First-principles data

Q: What does optB88-vdW//rev-vdW-DF2 give for the reaction CH2CH(CH)O* + O* → CHCH(CH)O* + OH* on Rh(100) (remark: not checked against measurements)?
A: The reaction energy with each species adsorbed separately is 0.11 eV.

Task: estimate the rev-vdW-DF2//r2SCAN+rVV10 result for the ligand transfer F* + SiHCl(CH3)2 → Cl* + SiHF(CH3)2, which hands Cl to a top Al atom (originally bonded to 5 F) on α-AlF<sub>3</sub>(11-20) surface (1.39 nm² supercell) (remark: not checked against measurements; the ligand ends on another atom).
Answer: overall reaction energy, separated reactants to separated products -0.08 eV and desorption energy of the gaseous reaction product 0.47 eV

Q: What does r2SCAN+rVV10 give for the etch step H(g) → H (on the site's neighbour Ge), with the surface's Ge-Ge parted (the first reaction of H• near the Ge-Ge back bond of (*Ge)3GeF) on Ge(111), with one F on each top Ge atom (1.25 nm² cell) (remark: not checked against measurements; a state is metallic, and so sensitive to the k-mesh; a structure isn't fully relaxed)?
A: The reaction energy ΔE<sub>r</sub> (product relative to isolated reactants) is -0.97 eV.

Task: estimate the r2SCAN+rVV10 result for the reaction Si-C + HBr → Si-Br + H-C of one molecule with one Si-C bond in amorphous SiOCN (hydrogen content 11 at.%, cell composition Si<sub>40</sub>O<sub>40</sub>N<sub>18</sub>C<sub>10</sub>H<sub>14</sub>) (at a single typical bond 1.88 Å long, where the attacked Si has 2 Si–O, 1 Si–N and 1 Si–C bonds and the leaving C has 2 C–H and 2 C–Si bonds, the reacting one at 106°, 106° and 129° to the others) (remark: this method missed its lab check on reaction energies; the glass is a bond-switching model).
Answer: reaction energy relative to the gas-phase molecule and the pristine glass (negative = exothermic) 0.92 eV

Task: estimate the rev-vdW-DF2 result for the reaction Al(C2H5)3* + RuCl4* → Al(C2H5)3Cl* + RuCl3* on the Al/Ru-terminated RuAl(110) surface (remark: this method puts whole depositions too far uphill; a bond is so stretched that an adsorbate may be little more than its pieces).
Answer: reaction energy with each species adsorbed separately 1.17 eV

Q: What does RPBE//rev-vdW-DF2 give for CH<sub>3</sub>CH<sub>2</sub>OH(a) → CH<sub>3</sub>CH<sub>2</sub>O(a) + H(a) on Ru(0001) precovered with 1.3 hexafluoroacetylacetonato ligands/nm² (1.59 nm² cell, hfac: hexafluoroacetylacetonate) (remark: not checked against measurements)?
A: The reaction energy with each species adsorbed separately is -0.40 eV.

Task: estimate the r2SCAN+rVV10//rev-vdW-DF2 result for COOH* dissociation to CO<sub>2</sub>* + H* on the (110) face of Al-terminated D0₂₃ (ZrAl3-type) ZrAl<sub>3</sub> (remark: not checked against measurements).
Answer: reaction energy with each species adsorbed separately -0.06 eV

Q: What does RPBE//rev-vdW-DF2 give for the surface reaction of adsorbed Al(C<sub>2</sub>H<sub>5</sub>)<sub>3</sub>I with adsorbed Cu, giving adsorbed Al(C<sub>2</sub>H<sub>5</sub>)<sub>2</sub>I and Cu(C<sub>2</sub>H<sub>5</sub>), on the mixed Al/Cu-terminated (101) face of θ-CuAl<sub>2</sub> (remark: this method puts whole depositions too far uphill; a bond is so stretched that an adsorbate may be little more than its pieces)?
A: The reaction energy with each species adsorbed separately is -0.34 eV.

Q: What does rev-vdW-DF2 give for the reaction CH3OH* → CH3* + OH* on Ir(211) precovered with 1.8 CH2CHCH2 per nm² (1.09 nm² cell) (remark: not checked against measurements)?
A: The reaction energy with each species adsorbed separately is -1.09 eV.

Q: What does optB88-vdW//rev-vdW-DF2 give for the reaction H2* → 2 H* on Mo(321) precovered with 3.6 N(CH3)2 per nm² (1.11 nm² cell) (remark: not checked against measurements; an adsorbed state may be short-lived; it may split as it lands)?
A: The reaction energy with each species adsorbed separately is -1.34 eV.

Task: estimate the PBE0-D3(BJ) on r2SCAN+rVV10 geometries result for the reaction Si-O + H2 → Si-H + H-O of one molecule with one Si-O bond in Hf<sub>2</sub>Si<sub>2</sub>O<sub>5</sub>N<sub>2</sub> glass (at one 1.59 Å bond picked as typical, with the attacked Si bonded to 2 O and 2 N, and the leaving O to 1 Si and 1 Hf at an angle of 171° to the bond) (remark: the same calculation in r2SCAN+rVV10 missed its lab check on reaction energies; a learned potential made the glass; the search is unsure in glasses with a metal; the attacked bond doesn't fully break).
Answer: reaction energy relative to the gas-phase molecule and the pristine glass (negative = exothermic) 1.16 eV

Q: What does RPBE//rev-vdW-DF2 give for the bond scission of adsorbed Ti(CH<sub>3</sub>)Cl<sub>3</sub> that gives TiCl<sub>3</sub>* and CH<sub>3</sub>* on the Al-terminated (110) surface of Al<sub>3</sub>Ti (remark: this method puts whole depositions too far uphill)?
A: The reaction energy with each species adsorbed separately is 0.13 eV.

Q: What does RPBE//rev-vdW-DF2 give for Hf(NH)F4* → Hf(NH)F3* + F* on Hf/N-terminated HfN(100) (remark: this method puts whole depositions too far uphill)?
A: The reaction energy with each species adsorbed separately is 0.51 eV.

Task: estimate the r2SCAN+rVV10 result for the reaction O-Y(MeCp)2* + H2O → O-Y(MeCp)(OH)* + MeCpH (co-reactant's ligand exchange; following O-H* + Y(MeCp)3 → O-Y(MeCp)2* + MeCpH; the grafted Y is bonded to one O and one OH of the surface) on (101)-oriented alpha-cristobalite SiO<sub>2</sub> with a silanol number of 4.9 OH/nm2 (all single silanols) (cell area 1.63 nm²) (remark: not checked against measurements).
Answer: overall reaction energy ΔE (isolated reactants → isolated products) 0.81 eV, energy of the separated products relative to the separated reactants for the best site identified -0.03 eV, ΔE (separated reactants → adsorbed products, before desorption) -0.48 eV and ΔE for desorption of the volatile product 1.29 eV

Task: estimate the rev-vdW-DF2 result for SiFI<sub>2</sub>* → SiFI* + I* on Co/Si-terminated CoSi<sub>2</sub>(110) (remark: not checked against measurements).
Answer: reaction energy with each species adsorbed separately -0.18 eV

Q: What does rev-vdW-DF2//r2SCAN+rVV10 give for the reaction Cl* + H* → HCl(g) (recombinative desorption) at two neighbouring rebonded atoms at a step's foot (Si-Cl and Si-H) on 2×1-reconstructed Si(001) with rebonded SB steps, otherwise H-terminated (4.73 nm² supercell) (remark: not checked against measurements)?
A: The overall reaction energy, products separated is 3.11 eV.

Task: estimate the rev-vdW-DF2 result for CH<sub>3</sub>NCH<sub>2</sub>(ads) → CH<sub>3</sub>NCH(ads) + H(ads) on Al-terminated NiAl(100) (remark: not checked against measurements).
Answer: reaction energy with each species adsorbed separately -0.29 eV

Task: estimate the optB88-vdW//rev-vdW-DF2 result for the reaction Ni(tmeda)(CH3)Cl* + H* → Ni(tmeda)Cl* + CH4* on Al-terminated Ni2Al3(10-11) (tmeda: tetramethylethylenediamine) (remark: this method puts whole depositions too far uphill; a bond is so stretched that an adsorbate may be little more than its pieces).
Answer: reaction energy with each species adsorbed separately -0.30 eV

Q: What does rev-vdW-DF2//r2SCAN+rVV10 give for the etch step (*Ge)(*GeBr)(*Si)SiBr → (*Ge)(*Si)SiBr2 + *Ge (Br moving from its neighbour; once the site has reacted with 1 Br2) on bare Si0.5Ge0.5(100), with buckled dimers (p(2×2)) (1.22 nm² cell) (remark: not checked against measurements; one random arrangement of the alloy; other bonds change too)?
A: The reaction energy (to the product, at the best site found) is 2.05 eV.

Q: What does rev-vdW-DF2//r2SCAN+rVV10 give for the ligand transfer F* + HCl → Cl* + HF, which hands Cl to a top Ga atom (originally bonded to 5 F) on fivefold site of GaF<sub>3</sub>(01-12) (2.01 nm² supercell) (remark: not checked against measurements; the ligand ends on another atom)?
A: The ΔE from the most strongly bound state found to the isolated products is 1.20 eV.

Q: What does rev-vdW-DF2 give for the reaction Co(CH2CHCH2)(CO)3* + O* → Co(CH2CHCH2)(CO)2* + CO2* on Co(0001) (remark: this method puts whole depositions too far uphill; a ligand is bound by another atom than usual)?
A: The reaction energy with each species adsorbed separately is 0.68 eV.

Q: What does optB88-vdW//rev-vdW-DF2 give for SiICH3* → SiCH3* + I* on Si-terminated HfSi(210) (b < c < a) (remark: not checked against measurements)?
A: The reaction energy with each species adsorbed separately is 0.19 eV.

Q: What does optB88-vdW//rev-vdW-DF2 give for Co(CH<sub>2</sub>CHCH<sub>2</sub>)(CO)<sub>3</sub>(ad) → Co(CH<sub>2</sub>CHCH)(CO)<sub>3</sub>(ad) + H(ad) on Co/Si-terminated CoSi(100) precovered with 14.1 × 10¹⁴ Si atoms/cm² (supercell area of 1.56 nm²) (remark: this method puts whole depositions too far uphill; the surface itself rearranges; an adsorbed state may be short-lived)?
A: The reaction energy with each species adsorbed separately is -0.77 eV.

Task: estimate the rev-vdW-DF2 result for the reaction Ti(C6H6)2* → Ti(C6H6)* + C6H6* on Si-terminated C49-TiSi2(021) (axes a < c < b) (remark: this method puts whole depositions too far uphill).
Answer: reaction energy with each species adsorbed separately -2.13 eV

Task: estimate the rev-vdW-DF2//r2SCAN+rVV10 result for the etch step (*N)2Si(OH)2 + H2O(g) + H2O(g) → (*N)Si(OH)3 + *NH + H2O(g) (H2O breaking the Si-N back bond, with a second H2O as the proton's relay; once the site has reacted with 1 H2O) on amorphous Si<sub>3</sub>N<sub>4</sub> surface terminated with 4.3 NH<sub>2</sub> and 4.3 NH per nm² (1.16 nm² slab cell, reaction at the Si with starting bonds of 1.63 and 1.66 Å to O and 1.75 and 1.79 Å to N, of which the 1.75 Å one is cleaved) (remark: not checked against measurements; its edge-sharing tetrahedra may be unusually reactive; one patch of a glass that a learned potential made; one site of one small amorphous model; the surface is metastable, as it has a lower form).
Answer: overall reaction energy (isolated reactants to isolated products) 0.54 eV and energy of the adsorbed products relative to the separated reactants 0.21 eV

Q: What does optB88-vdW//rev-vdW-DF2 give for the reaction Ni(iPr-amd)2* + H* → Ni(iPr-amd)* + HiPr-amd* on Ni/Si-terminated NiSi(010) (axes b < a < c) (HiPr-amd: N,N'-diisopropylacetamidine, iPr-amd: N,N'-diisopropylacetamidinate) (remark: this method puts whole depositions too far uphill; the surface itself rearranges)?
A: The reaction energy with each species adsorbed separately is -2.18 eV.

Task: estimate the rev-vdW-DF2 on r2SCAN+rVV10 geometries result for the reaction Ta-N + HCl → Ta-Cl + H-N of one molecule with one Ta-N bond in amorphous Ta3N5 (at one 1.92 Å bond picked for a low transition state, with the attacked Ta bonded to 5 N, and the leaving N to 3 Ta at angles of 104° and 141° to the bond) (remark: the same calculation in r2SCAN+rVV10 missed its lab check on reaction energies; a learned potential made the glass; other bonds change too; the search is unsure in glasses with a metal; the molecule falls apart with no barrier; the attacked bond doesn't fully break).
Answer: reaction energy relative to the gas-phase molecule and the pristine glass (negative = exothermic) 0.10 eV

Task: estimate the RPBE//rev-vdW-DF2 result for the reaction Sc(CH3NCH2)* → Sc* + CH3NCH2* on Sc/Si-terminated ScSi(010) (axes c < a < b) (remark: this method puts whole depositions too far uphill).
Answer: reaction energy with each species adsorbed separately 1.43 eV

Task: estimate the rev-vdW-DF2//r2SCAN+rVV10 result for the reaction NH2* → NH* + H* (ligand's decomposition on a metal; following NH3 → NH2* + H) on bare Ta(110) (1.23 nm² cell) (remark: not checked against measurements).
Answer: energy of the products relative to the reactants -1.56 eV and reaction energy to the product at the most stable site found -1.69 eV

Task: estimate the optB88-vdW//rev-vdW-DF2 result for the elementary step CCCHCC* → CCCCC* + H* on CoAl(110) (Al/Co termination, I precoverage 3.3 nm⁻²) (supercell area of 0.91 nm²) (remark: not checked against measurements).
Answer: reaction energy with each species adsorbed separately 0.67 eV

Task: estimate the r2SCAN+rVV10 result for the reaction Et* + H* → C2H6 (ligand's removal by adsorbed hydrogen; following C2H6 → Et* + H*) on Pt(111) clean surface (1.07 nm² supercell) (remark: not checked against measurements; its electronic state is in doubt).
Answer: overall reaction energy, products separated 0.69 eV, pre-desorption reaction energy (to adsorbed products) 0.31 eV and energy cost of desorbing the gaseous product from the surface 0.38 eV

Q: What does HSE06-D3(BJ)//r2SCAN+rVV10 give for the ligand transfer F* + SiCl4 → Cl* + SiFCl3, which hands Cl to a top Hf atom (originally bonded to 6 F; already with 2 Cl in place of as many F) on HfF<sub>4</sub>(100) facet (1.52 nm² supercell) (remark: not checked against measurements; other bonds change too)?
A: The overall reaction energy, separated reactants to separated products is 0.34 eV, the reaction energy before product desorption, relative to the separated reactants is -0.43 eV and the desorption energy of the gaseous reaction product is 0.77 eV.